* Zr5Al2C3 (space group C2/m): r2SCAN+D3(BJ)-ATM average DOS within approximately ±0.4 eV of the Fermi level 0.307 states/eV per atom